DFT results

* amorphous Al2O3 with a surface fluorine density of 7.2 nm⁻², intact adsorbed WF6, adsorbed at an areal density of 0.90/nm²: r2SCAN on r2SCAN+rVV10 geometries (remark: one small patch, and a learned potential made the glass; the surface is metastable, as it has a lower form; a bond of the surface opens) adsorbate-induced vacuum level shift relative to the adsorbate-free surface -0.06 eV
* the gas-phase reaction IrF3 + NH3 → IrF2(NH2) + HF: CCSD(T)//PBE0-D3(BJ) (remark: not checked against measurements; a ground state's spin is unsure; the program warned about an electronic state) enthalpy of reaction at 298 K -91.7 kJ mol⁻¹
* polar orthorhombic (Pca21) Hf0.5Zr0.5O2 with Ca on 3.12% of the cation sites and compensating vacancies on 1.56% of the O sites, (001) film at +1% biaxial strain, one quasi-random Zr16Hf15CaO63 cell, uniform polarization reversal with the polar and spacer layers swapping roles: HSE06 on r2SCAN+rVV10 geometries theoretical bandgap (at the transition state) 5.11 eV
* W in Im-3m, Ru on W's site at the coherent twin boundary on (112): DFT (r2SCAN) Bader charge of Ru at the site nearest the fault plane -0.72 e, shortest interatomic distance from Ru at the site adjacent to the fault plane (closest site) 2.732 Å, net atomic charge of Ru from Bader analysis, far from the fault -0.75 e, shortest interatomic distance to Ru at a site far from the fault 2.754 Å, relaxation volume at a bulk-like site far from the fault plane -1.9 Å^3
* AlCV2 in P63/mmc, No. 194, migration of the hydrogen interstitial, over-barrier hopping only, direction not stated: r2SCAN + harmonic transition-state theory (remark: not checked against measurements) diffusion coefficient ratio D(²H)/D(¹H) at 100 °C 1.29, diffusion coefficient ratio D(²H)/D(¹H) at 400 °C 0.91, diffusion coefficient ratio D(²H)/D(¹H) at 800 °C 0.79
* the reaction 5/8 WSi2(s) + WCl5(g) → 13/8 W(s) + 5/4 SiCl4(g): r2SCAN+rVV10//rev-vdW-DF2 (remark: this method missed its lab check, putting depositions too far uphill) ΔE_rxn (electronic) -2.55 eV, ΔG at 200 °C with each gas at 1 bar -2.59 eV, ΔG at 300 °C with each gas at 1 bar -2.60 eV, ΔG at 400 °C with each gas at 1 bar -2.60 eV
* the reaction Al(CH3CH(CH2)CH3)F2* → Al(CH3CH(CH2)CH3)F* + F* on Al-terminated Al3Ta(110): harmonic transition-state theory on RPBE//rev-vdW-DF2 lg(k_fwd/s⁻¹) at 200 °C 6.0, lg(k_fwd/s⁻¹) at 300 °C 7.3, lg(k_fwd/s⁻¹) at 400 °C 8.2, lg(k_rev/s⁻¹) at 300 °C, site-normalised, unit coverages 12.4, log10 of the reaction probability per incident gas molecule at 300 °C -0.3
* gaseous PtOBr2, name: dibromooxoplatinum: binary-encounter-Bethe (BEB) theory on Hartree-Fock orbitals with an ωB97M-V threshold (remark: not checked against measurements; its ionization threshold is unsure; Hartree-Fock's electronic state may differ from DFT's; a ground state's spin is unsure) total electron impact ionisation cross-section at 12 eV 0.280 Å², total electron impact ionisation cross-section at 15 eV 2.00 Å², total electron impact ionisation cross-section at 20 eV 5.03 Å², total electron impact ionisation cross-section at 30 eV 9.15 Å², total electron impact ionisation cross-section at 50 eV 12.5 Å², total electron impact ionisation cross-section at 70 eV 13.1 Å²
* Al-substituted wurtzite Ga0.75Sc0.25N (8.33% cation-site substitution), 0 GPa, Ga32Sc12Al4N48 quasirandom supercell, single configuration: DFT-PBEsol (remark: the same calculation in HSE06 missed its lab check) theoretical bandgap (counting any defect levels) 2.52 eV
* peracetic acid oxidation of the Ge–Ge bond of the Ge model cluster GeH2(OH)–GeH3 in water, multistep oxidation in 1 M etchant with 3 extra explicit solvent waters: ωB97M-V/C-PCM//B3LYP-D4 (remark: this method missed its lab check; probably too high, as this functional overestimates saddles with a long O-O bond) Gibbs free energy change from the free reactants to the second transition state (Ge–O bond forms as the Ge–Ge and O–O bonds break, with 4 hydrogen transfers) at 25 °C 115.0 kJ mol⁻¹
* initially bare Si(100), with buckled dimers (p(2×2)), then modified (added F: 1.7 per nm²), recoil ejection of SiF from the surface, kick along the outward normal to the group SiF as a whole, which has 3 Si-Si bonds to the surface and whose Si lies 1.51 Å below the highest atom, 1.18 nm² cell at 0 K, one trajectory after a recoil of 8.285 eV: r2SCAN molecular dynamics SiF height at 99.76 fs relative to its initial position 3.51 Å, SiF height at 122.62 fs relative to its initial position 4.00 Å
* oxygen-containing Σ = 7 (321)[-111] symmetrical tilt boundary in body-centred cubic Mo, at interstitial sites, 1.08 atoms nm⁻² of solute: DFT (r2SCAN) closest O-Mo approach 2.06 Å, Bader charge of the O solute -1.23 e, Δδn (normal expansion, relative to clean GB) 0.06 Å
* P21/c monoclinic phase of ZrO2 with Mg dopants at 9.38% of cation sites and charge-neutralizing O vacancies at 4.69% of sites, 0 GPa, Zr29Mg3O61 quasirandom supercell, single configuration: hybrid DFT (HSE06) (remark: not checked against measurements) theoretical bandgap (counting any defect levels) 5.14 eV
* monoanion [Ti(OH)4(H2O)]⁻ in water solution, trigonal bipyramidal, doublet: B3LYP-D4/C-PCM with no outer waters highest harmonic frequency 3832 cm⁻¹
* SiHBrI + H channel of gas-phase SiH2BrI dissociation: r2SCAN-D4//ωB97X-D3(BJ) (remark: not checked against measurements) bond strength (BDE, 0 K) 3.52 eV
* GaInO4Zn in P2/m, No. 10, complex of a substitutional lithium impurity at the zinc site and a hydrogen interstitial defect, cation-ordered supercell, global-minimum configuration found per charge state: HSEsol (remark: not checked against measurements) lowest principal elastic dipole moment at charge 0 (positive sign: defect expands the lattice) -4.2 eV, intermediate eigenvalue of the elastic dipole tensor in charge state 0 (positive for lattice expansion) -0.9 eV, highest principal component of the elastic dipole tensor, P_max (charge state 0, positive for expansion of the host) 3.1 eV